We ran ωB97M-V/SMD//B3LYP-D4 on the Si-H bond of SiH2(SiH3)-H, a cluster model of Si, cleaved in water by F⁻ with NH4⁺ (with 3 extra water molecules treated explicitly, 1 mol L⁻¹ preassembled etchant, via an associative pathway) (remark: this method missed its lab check) and found that its G(reactant complex) − G(separated reactants) at 25 °C is 30.4 kJ/mol, its ΔG‡(TS1) vs. separated reactants (Si–F formation, 25 °C) is 63.1 kJ/mol, its relative Gibbs energy of the intermediate adduct (25 °C, separated reactants taken as zero) is 60.1 kJ/mol, its free energy of the second transition state (Si–H bond breaking and hydrogen transfer) with respect to the isolated reactants at 25 °C is 92.1 kJ/mol and its relative Gibbs energy of the post-reaction complex (25 °C, separated reactants as zero) is -19.6 kJ/mol.

When Ge–Ge bond scission in the Ge model cluster Ge(GeH3)(OH)2–GeH3 by F⁻(aq) (no further explicit waters, etchant at 1 mol/L, associative path) is calculated with r²SCAN-D4/SMD//B3LYP-D4 (remark: this method missed its lab check; with so few waters the separated reactants lie too high, so the etchant seems too reactive), the G(reactant complex) − G(separated reactants) at 25 °C is -32.7 kJ/mol, the ΔG‡(TS1) vs. separated reactants (Ge–F formation, 25 °C) is -18.0 kJ/mol, the relative free energy ΔG of the adduct IM1 at 25 °C (separated reactants taken as zero) is -34.4 kJ/mol, the Gibbs free energy of TS2 (Ge–Ge bond cleavage) relative to the separated reactants at 25 °C is 13.4 kJ/mol, the ΔG of the second intermediate vs. separated reactants (bond broken, new group bound to the center, 25 °C) is 6.2 kJ/mol and the free energy of the third activated complex (H transfer) relative to the sum of the individual reactant free energies at 25 °C is 22.7 kJ/mol.